Computed values

compound & system & method & Mo-I distance (bond that the reaction breaks) [Å] & Mo-I Mayer bond order (bond that the reaction breaks) & B-Cl distance (bond that the reaction breaks) [Å] & B-Cl Mayer bond order (bond that the reaction breaks) & Mo-Cl distance (bond that the reaction forms) [Å] & Mo-Cl Mayer bond order (bond that the reaction forms) \\
\hline
MoO$_{2}$I$_{2}$ + BCl$_{3}$ → MoO$_{2}$ClI + BCl$_{2}$I ligand-exchange transition state in the gas phase & S = 0 pathway, step 2 of 2 & ωB97X-D3(BJ) & 2.97 & 0.51 & 2.45 & 0.31 & 2.36 & 0.79 \\